ZnPtF₆ (No. 148), F-site vacancy (V_F) by r2SCAN with HSE06 band edges => number of unpaired spins in charge state +1 0.00, number of unpaired spins in charge state 0 1, number of unpaired spins in charge state -1 0.00
sodalite-type Ca₄Al₆O₁₃, antisite Al on the Ca sublattice (Al_Ca), at the chemical potential limit most favorable to the defect by r2SCAN with HSE06 band edges => energy of formation for net charge +1 with the electron chemical potential at the VBM -3.06 eV
LaRhC₂ (No. 76), (0 0 1) surface, Rh-terminated, with C beneath and, on the other side, La-terminated, with C beneath by DFT-r2SCAN => averaged surface energy E_surf 1.94 J m⁻², isotropic part of the mean tensile surface stress 0.9 N/m
RuAl₆ (No. 63), neutral Ru-site vacancy (V_Ru), Ru-rich regime by DFT-r2SCAN => unrelaxed E_form 4.22 eV, ΔM_tot 0.0 Bohr magnetons